DFT results

| crystal | system | theory | remark | result |
|---|---|---|---|---|
| amorphous SiO2 surface at a coverage of 4.1 OH per nm² | C atom (in C4H11O2Si; bonded to 3 H and O) of the adsorbed product of the step O-Si(nPr)(OMe)2* + H2O → O-Si(nPr)(OH)(OMe)* + MeOH (earlier: Si(nPr)(OMe)3 binds at O-H and loses OMe as MeOH), adsorbed at an areal density of 0.69/nm² | HSE06 ΔSCF on r²SCAN+rVV10 geometries | not checked against measurements; one small patch, and a learned potential made the glass; the surface is metastable, as it has a lower form; the product may have lower forms | core-level C 1s binding-energy shift (relative to C bonded to 3 H and O in gaseous Si(nPr)(OMe)3) -0.22 eV |
| pristine Ru(0001) | C atom (bonded to 2 H, C and Si) of intact adsorbed Si(nPr)Cl3, adsorbed at an areal density of 0.99/nm² | PBEsol ΔSCF on r²SCAN+rVV10 geometries | not checked against measurements; at best metastable, as a reacted form is lower | core-level C 1s binding-energy shift (relative to C bonded to 2 H, C and Si in gaseous Si(nPr)Cl3, after adding the adsorbate-free surface's work function) -1.02 eV |
| hydroxylated monoclinic HfO2(-111) surface (2.3 terminal OH/nm², 2.3 bridging OH/nm²) | C atom (bonded to 2 H, C and Si) of intact adsorbed Si(nPr)Cl3, adsorbed at an areal density of 0.76/nm² | PBEsol ΔSCF on r²SCAN+rVV10 geometries | not checked against measurements; at best metastable, as a reacted form is lower | core-level C 1s binding-energy shift (relative to C bonded to 2 H, C and Si in gaseous Si(nPr)Cl3) -1.29 eV |
| Mo(110), with half a layer of O in threefold hollows (2×1) | C atom (bonded to 3 H and Hf, and to 2 Mo of the surface) of intact adsorbed HfCp2Me2, coverage 0.89 per nm² | r²SCAN ΔSCF on r²SCAN+rVV10 geometries | not checked against measurements; at best metastable, as a reacted form is lower | core-level C 1s binding-energy shift (relative to C bonded to 3 H and Hf in gaseous HfCp2Me2, after adding the adsorbate-free surface's work function) 1.18 eV; initial-state part of the C 1s shift (relative to C bonded to 3 H and Hf in gaseous HfCp2Me2, after adding the adsorbate-free surface's work function) 3.57 eV; final-state (screening) part of the C 1s shift (relative to C bonded to 3 H and Hf in gaseous HfCp2Me2, after adding the adsorbate-free surface's work function) -2.39 eV |
| Si(100)-p(2×2) (clean, buckled dimers) | C atom (in C9H24HfN3; bonded to 3 H and N; one of 3 alike) of the adsorbed product of the step Hf(NEtMe)4 → Hf(NEtMe)3* + NEtMe*, adsorbed at an areal density of 0.85/nm² | r²SCAN ΔSCF on r²SCAN+rVV10 geometries | not checked against measurements; the product may have lower forms | core-level C 1s binding-energy shift (relative to C bonded to 3 H and N in gaseous Hf(NEtMe)4) 0.25 eV; initial-state part of the C 1s shift (relative to C bonded to 3 H and N in gaseous Hf(NEtMe)4) 1.76 eV; final-state (screening) part of the C 1s shift (relative to C bonded to 3 H and N in gaseous Hf(NEtMe)4) -1.51 eV |
| hydroxylated α-Al2O3(0001) termination with 15.3 μ-OH/nm² | C atom (in C9H24HfN3; bonded to 2 H, N and C; one of 3 alike) of the adsorbed product of the step O-H* + Hf(NEtMe)4 → O-Hf(NEtMe)3* + HNEtMe, adsorbed at an areal density of 0.73/nm² | r²SCAN ΔSCF on r²SCAN+rVV10 geometries | not checked against measurements; the product may have lower forms | core-level C 1s binding-energy shift (relative to C bonded to 2 H, N and C in gaseous Hf(NEtMe)4) -1.56 eV; initial-state part of the C 1s shift (relative to C bonded to 2 H, N and C in gaseous Hf(NEtMe)4) -0.83 eV; final-state (screening) part of the C 1s shift (relative to C bonded to 2 H, N and C in gaseous Hf(NEtMe)4) -0.73 eV |